Computed values

- a-InGaZnO₄ (cooling rate 3 K/ps), 11 non-hydroxyl O atoms (those within 4 Å of the defect) at interstitial H (charge -1; as a hydroxyl; nearest metals Ga at 2.4 Å, Ga at 2.5 Å, Zn at 2.5 Å, Ga at 2.8 Å and In at 2.8 Å): r2SCAN meta-GGA (remark: not checked against measurements; a learned potential made the glass; the structure isn't a minimum in HSE06; metals trap two of the electrons, and in HSE06 such forms are almost never as stable as charge +1; includes a lasting rearrangement of the glass; without the cell's charged background, about 0.2 eV higher per unit of positive charge) average defect-induced change in the initial-state O 1s binding energy of the same atoms -0.12 eV